Simulation summary

At the HSE06 level, Mo substituting for Al in YAlO3 in Pnma (1 in 8) shows a lattice constant a of 5.403 Å, a lattice constant b of 7.423 Å, a lattice constant c of 5.198 Å, a mean distance from the doped site to its 6 nearest neighbours of 2.061 Å and a change in volume per atom of 2.911 %. At the HSE06@PBE level, a 2D sheet of In$_2$Ga$_2$S$_3$Se in Cm, #8 (2 ML) (remark: doubtful) shows an ionization energy of 6.5 eV.